Simulation summary

Task: estimate the BEEF-vdW result for a two-dimensional crystal of VSn3SSe7 (Cm, #8) (2 monolayers).
Answer: net magnetization 0.1 μB per atom

Task: estimate the sX-LDA result for the (10-10) surface plane of MgCuP (P63mc, #186) (6.8 Å thick).
Answer: valence band maximum below the vacuum level 4.8 eV

Task: estimate the PBEsol result for Au4Al (I4/m, #87).
Answer: density of states N(E) averaged over approximately E_F ± 0.2 eV 0.289 states/eV per atom

Task: estimate the PBEsol result for the (11-20) surface plane of Hg2ZnSTe2 (P3m1, #156) (8.7 Å thick).
Answer: valence band maximum below the vacuum level 5.3 eV

Task: estimate the MACE-MPA-0 (machine-learned potential) result for the (100) surface plane of Ti8In (I4/mmm, #139) (13.3 Å thick).
Answer: surface energy per unit area 2.0 J/m^2

Q: What does HSE03 give for the (10-10) surface plane of MgHfN2 (R-3m, #166) (3.7 Å thick) (remark: doubtful: it includes the strain energy of another functional's geometry)?
A: The surface energy per unit area is 2.2 J/m^2.

Task: estimate the HSE06 result for the (100) surface plane of Y2Cu2O5 (C2/m, #12) (5.7 Å thick).
Answer: theoretical band gap E_g 0.0 eV

Task: estimate the HSE06 result for the point defect Cd_Al (9-fold site) in Ti6Rh7Al16 (Fm-3m, #225) (on 1 of 16 sublattice sites).
Answer: density of states N(E) averaged over approximately E_F ± 0.4 eV 0.405 states/eV per atom